First-principles data

compound & system & method & remark & intrinsic coercive field for forward switching, from the steepest slope of the energy path [MV/cm] & E$_{c}$,int from the path's maximum slope, backward direction [MV/cm] \\
\hline
polar orthorhombic Hf$_{0.5}$Zr$_{0.5}$O$_{2}$ (space group Pca2₁) & (111) film at +2% biaxial strain, one quasi-random Hf16Zr16O64 cell, uniform polarization reversal with oxygen crossing the cation planes, through Pbcm & DFT (LDA) & the same calculation in r2SCAN+rVV10 missed its lab check; real films switch at far lower fields & 17.1 & 17.4 \\
polar orthorhombic (Pca21) Hf0.5Zr0.5O2 with Al on 12.5% of the cation sites and Ta on 12.5% of the cation sites & stress-free, one quasi-random Hf12Zr12Al4Ta4O64 cell, uniform polarization reversal with the polar and spacer layers swapping roles & DFT (r2SCAN) & the same calculation in r2SCAN+rVV10 missed its lab check; real films switch at far lower fields & 8.8 & 5.0 \\
polar Pca2₁ phase of HfO$_{2}$ with 6.25 cat.% Ce & (111) film at 0% biaxial strain, one quasi-random Hf30Ce2O64 cell, uniform polarization reversal through the tetragonal structure & DFT-PBEsol & the same calculation in r2SCAN+rVV10 missed its lab check; real films switch at far lower fields & 15.5 & 15.4 \\
wurtzite-type GaN with scandium substituted on 41.7% of the cation sites & (0001) film at 0% biaxial strain, one quasi-random Ga28Sc20N48 cell, uniform polarization reversal through the layered hexagonal structure & DFT (LDA) & the same calculation in r2SCAN+rVV10 missed its lab check; real films switch at far lower fields & 20.2 & 20.2 \\
polar orthorhombic (Pca21) ZrO2 with Gd on 6.25% of the cation sites and compensating vacancies on 1.56% of the O sites & (001) film at 0% biaxial strain, one quasi-random Zr30Gd2O63 cell, uniform polarization reversal with the polar and spacer layers swapping roles & DFT (r2SCAN) & the same calculation in r2SCAN+rVV10 missed its lab check; real films switch at far lower fields & 5.4 & 5.7 \\
wurtzite AlN with substitutional Hf (4.17% of cations) and substitutional C (4.17% of anions) & stress-free, one quasi-random Al46Hf2C2N46 cell, uniform polarization reversal through the layered hexagonal structure & DFT (r2SCAN) & the same calculation in r2SCAN+rVV10 missed its lab check; real films switch at far lower fields & 29.0 & 28.0 \\
polar Pca2₁ phase of ZrO$_{2}$ with 6.25 cat.% Ti & stress-free, one quasi-random Zr30Ti2O64 cell, uniform polarization reversal with the polar and spacer layers swapping roles & DFT-PBEsol & the same calculation in r2SCAN+rVV10 missed its lab check; another path to the same state is lower; real films switch at far lower fields & 13.4 & 13.3 \\
polar Pca2₁ phase of HfO$_{2}$ with 12.5 cat.% La and F on 6.25% of anion sites & stress-free, one quasi-random Hf28La4O60F4 cell, uniform polarization reversal with oxygen crossing the cation planes, through Pbcm & r2SCAN+rVV10 & this method missed its lab check; real films switch at far lower fields & 17.0 & 15.3 \\
oxygen-deficient ferroelectric o-phase HfO$_{2}$ (Pca2_1), uncompensated, O-site vacancy fraction 1.56% & (111) film at +2% biaxial strain, Hf32O63 cell, uniform polarization reversal with oxygen crossing the cation planes, through Pbcm & DFT (LDA) & the same calculation in r2SCAN+rVV10 missed its lab check; real films switch at far lower fields & 18.7 & 18.5 \\
polar Pca2₁ phase of ZrO$_{2}$ with 6.25 cat.% Sc and compensating vacancies on 1.56% of O sites & (111) film at -2% biaxial strain, one quasi-random Zr30Sc2O63 cell, uniform polarization reversal through the tetragonal structure & DFT (r2SCAN) & the same calculation in r2SCAN+rVV10 missed its lab check; probably an upper bound; real films switch at far lower fields & 7.1 & 6.4 \\
wurtzite-type Al$_{0.67}$Sc$_{0.33}$N with lanthanum substituted on 16.7% of the cation sites & (0001) film at -3% biaxial strain, one quasi-random Al24Sc16La8N48 cell, uniform polarization reversal through the layered hexagonal structure & DFT-PBEsol & the same calculation in r2SCAN+rVV10 missed its lab check; real films switch at far lower fields & 36.2 & 38.0 \\
oxygen-deficient ferroelectric o-phase HfO$_{2}$ (Pca2_1), uncompensated, O-site vacancy fraction 1.56% & stress-free, Hf32O63 cell, uniform polarization reversal through the tetragonal structure & r2SCAN+rVV10 & this method missed its lab check; real films switch at far lower fields & 19.4 & 19.6 \\
wurtzite-type AlN with indium substituted on 50% of the cation sites & stress-free, one quasi-random Al24In24N48 cell, uniform polarization reversal through the layered hexagonal structure & DFT-PBEsol & the same calculation in r2SCAN+rVV10 missed its lab check; real films switch at far lower fields & 31.9 & 32.0 \\
polar Pca2₁ phase of HfO$_{2}$ with 25 cat.% Ce & stress-free, one quasi-random Hf24Ce8O64 cell, uniform polarization reversal with oxygen crossing the cation planes, through Pbcm & r2SCAN+rVV10 & this method missed its lab check; real films switch at far lower fields & 14.4 & 14.2 \\
yttrium- and gadolinium-doped Pca2_1 Hf$_{0.5}$Zr$_{0.5}$O$_{2}$ with the two dopants on 6.25% and 6.25% of the cation sites respectively and 3.12% of the O sites vacant for charge compensation & stress-free, one quasi-random Hf14Zr14Y2Gd2O62 cell, uniform polarization reversal with oxygen crossing the cation planes, through Pbcm & DFT (r2SCAN) & the same calculation in r2SCAN+rVV10 missed its lab check; real films switch at far lower fields & 22.2 & 29.3 \\
polar Pca2₁ phase of ZrO$_{2}$ with 3.12 cat.% Ca and compensating vacancies on 1.56% of O sites & stress-free, one quasi-random Zr31CaO63 cell, uniform polarization reversal with oxygen crossing the cation planes, through Pbcm & r2SCAN+rVV10 & this method missed its lab check; real films switch at far lower fields & 14.5 & 14.5 \\
wurtzite GaN with Si on 18.8% of the cation sites and compensating vacancies on 6.25% of the cation sites & stress-free, one quasi-random Ga36Si9N48 cell, uniform polarization reversal through the layered hexagonal structure & DFT (r2SCAN) & the same calculation in r2SCAN+rVV10 missed its lab check; real films switch at far lower fields & 41.4 & 45.1 \\
polar Pca2₁ phase of ZrO$_{2}$ with 6.25 cat.% Ce & stress-free, one quasi-random Zr30Ce2O64 cell, uniform polarization reversal with oxygen crossing the cation planes, through Pbcm & DFT (LDA) & the same calculation in r2SCAN+rVV10 missed its lab check; real films switch at far lower fields & 13.9 & 13.9 \\
wurtzite-type Ga$_{0.75}$Sc$_{0.25}$N with yttrium substituted on 12.5% of the cation sites & stress-free, one quasi-random Ga30Sc12Y6N48 cell, uniform polarization reversal through the layered hexagonal structure & DFT (LDA) & the same calculation in r2SCAN+rVV10 missed its lab check; real films switch at far lower fields & 17.1 & 17.0 \\
(Zn, Zr)-codoped w-GaN with Zn on 25% and Zr on 25% of cation sites & stress-free, one quasi-random Ga24Zn12Zr12N48 cell, uniform polarization reversal through the layered hexagonal structure & DFT (r2SCAN) & the same calculation in r2SCAN+rVV10 missed its lab check; real films switch at far lower fields & 17.6 & 18.6 \\
polar orthorhombic ZrO$_{2}$ (space group Pca2₁) & (001) film at -2% biaxial strain, uniform polarization reversal with oxygen crossing the cation planes, through Pbcm & DFT (r2SCAN) & the same calculation in r2SCAN+rVV10 missed its lab check; real films switch at far lower fields & 14.4 & 14.4 \\
polar orthorhombic (Pca21) HfO2 with Ca on 3.12% of the cation sites and compensating vacancies on 1.56% of the O sites & (001) film at -3% biaxial strain, one quasi-random Hf31CaO63 cell, uniform polarization reversal with oxygen crossing the cation planes, through Pbcm & DFT (r2SCAN) & the same calculation in r2SCAN+rVV10 missed its lab check; real films switch at far lower fields & 21.7 & 21.0 \\
polar Pca2₁ phase of ZrO$_{2}$ with 12.5 cat.% Lu and 12.5 cat.% Nb & stress-free, one quasi-random Zr24Lu4Nb4O64 cell, uniform polarization reversal with the polar and spacer layers swapping roles & r2SCAN+rVV10 & this method missed its lab check; another path to the same state is lower; real films switch at far lower fields & 12.4 & 13.6 \\
orthorhombic Pca2₁ HfO$_{2}$ with Ce on 12.5% of cation sites, the dopants ordered in consecutive neighbouring cation planes perpendicular to the polar phase's a axis & stress-free, Hf28Ce4O64 cell, uniform polarization reversal through the tetragonal structure & DFT (LDA) & the same calculation in r2SCAN+rVV10 missed its lab check; the tetragonal structure is no minimum here, so the path may pass by others; real films switch at far lower fields & 12.6 & 12.8 \\
polar Pca2₁ phase of Hf$_{0.5}$Zr$_{0.5}$O$_{2}$ with 6.25 cat.% Al and compensating vacancies on 1.56% of O sites & stress-free, one quasi-random Hf15Zr15Al2O63 cell, uniform polarization reversal through the tetragonal structure & r2SCAN+rVV10 & this method missed its lab check; the tetragonal structure is distorted; real films switch at far lower fields & 9.3 & 5.6 \\
wurtzite-type AlN with scandium substituted on 4.17% of the cation sites & stress-free, one quasi-random Al46Sc2N48 cell, uniform polarization reversal through the layered hexagonal structure & DFT-PBEsol & the same calculation in r2SCAN+rVV10 missed its lab check; real films switch at far lower fields & 25.0 & 25.1 \\
polar orthorhombic Hf$_{0.75}$Zr$_{0.25}$O$_{2}$ (space group Pca2₁) & stress-free, one quasi-random Hf24Zr8O64 cell, uniform polarization reversal through the tetragonal structure & DFT (LDA) & the same calculation in r2SCAN+rVV10 missed its lab check; real films switch at far lower fields & 17.0 & 17.1 \\
wurtzite AlN with Sc on 50% of the cation sites, with the dopants filling whole columns along c & stress-free, Al24Sc24N48 cell, uniform polarization reversal through the layered hexagonal structure & r2SCAN+rVV10 & this method missed its lab check; real films switch at far lower fields & 6.7 & 6.7 \\
polar Pca2₁ phase of Hf$_{0.5}$Zr$_{0.5}$O$_{2}$ with 3.12 cat.% Ca and compensating vacancies on 1.56% of O sites & (001) film at +3% biaxial strain, one quasi-random Zr16Hf15CaO63 cell, uniform polarization reversal with oxygen crossing the cation planes, through Pbcm & r2SCAN+rVV10 & this method missed its lab check; real films switch at far lower fields & 15.7 & 15.6 \\
wurtzite ZnO with Mg on 50% of the cation sites & (0001) film at -1% biaxial strain, one quasi-random Zn24Mg24O48 cell, uniform polarization reversal through the layered hexagonal structure & r2SCAN+rVV10 & this method missed its lab check; real films switch at far lower fields & 27.1 & 27.3 \\
Si-doped, O-deficient polar orthorhombic Pca2_1 HfO$_{2}$ with Si on 6.25% of cation sites and uncompensated vacancies on 3.12% of O sites & stress-free, one quasi-random Hf30Si2O62 cell, uniform polarization reversal with the polar and spacer layers swapping roles & r2SCAN+rVV10 & this method missed its lab check; real films switch at far lower fields & 18.7 & 5.4 \\
polar Pca2₁ phase of Hf$_{0.5}$Zr$_{0.5}$O$_{2}$ with 3.12 cat.% Mg and compensating vacancies on 1.56% of O sites & (111) film at +1% biaxial strain, one quasi-random Zr16Hf15MgO63 cell, uniform polarization reversal through the tetragonal structure & DFT (LDA) & the same calculation in r2SCAN+rVV10 missed its lab check; the tetragonal structure is distorted; real films switch at far lower fields & 10.7 & 9.9 \\